Calculated properties

## tetragonal Y2Ir3GaSi4 (P-4m2, #115), cadmium substitutional on gallium (Cd_Ga), 1 in 4
r²SCAN+D3(BJ)-ATM+SOC results
substitutional energy: 0.7 eV

## TiS2 (I41/amd), Mo substituting for Ti, 1 in 8
HSE06 results
remark: doubtful: it includes the strain energy of another functional's geometry
substitutional energy: 3.2 eV

## hexagonal HfPdZn4 (P6/mmm, #191), cadmium substitutional on zinc (Cd_Zn), 1 in 24
PET-OMat-S (machine-learned potential) results
substitutional energy: 0.6 eV

## trigonal W2SSeTe2 (P3m1, #156), phosphorus substitutional on sulfur (P_S), 1 in 4
SOGGA results
remark: doubtful: it includes the strain energy of another functional's geometry
substitutional energy: 1.3 eV

## tetragonal Cs2AgAuCl2Br4 (I4/mmm, #139), sulfur substitutional on chlorine (S_Cl), 1 in 8
r²SCAN+D4 results
substitutional energy: 2.7 eV

## K2Pb2AsSb (P3m1), Bi substituting for Sb, 1 in 4
PET-MAD-S 1.6 (machine-learned potential) results
substitutional energy: 0.3 eV

## chalcopyrite CuAlS2 (I-42d, #122), chromium substitutional on copper (Cr_Cu), 1 in 10
HSE06 results
substitutional energy: 0.2 eV

## orthorhombic Pt5Al (Cmmm, #65), gold substitutional on platinum (Au_Pt) (site 1 of 3), 1 in 30
PBEsol results
substitutional energy: 0.6 eV

## Mg2Zn4S3Se3 (Pm), Br substituting for Se (site 3 of 3), 1 in 6
SevenNet-l3i5 (machine-learned potential) results
substitutional energy: 0.2 eV

## hexagonal ordered Sc5Sb1.5As1.5 (P-62m, #189), tin substitutional on arsenic (Sn_As), 1 in 6
LDA results
remark: doubtful: it includes the strain energy of another functional's geometry
substitutional energy: 1.2 eV

## GdCoSi3 (I4mm), Bi substituting for Si (5-fold site), 1 in 15
PBEsol results
substitutional energy: 2.2 eV

## tetragonal ZrTiIr2Co2Zn2 (P-4m2, #115), sodium substitutional on zirconium (Na_Zr), 1 in 4
PBEsol results
substitutional energy: 4.2 eV